Computed values

Formula & Symmetry & Theory & v_t (polycrystal) [km s⁻¹] & Debye temperature from elastic constants [K] \\
\hline
GaAl3PSb3 & Amm2, #38 & MACE-MPA-0 (machine-learned potential) & 2.566 & 282.6 \\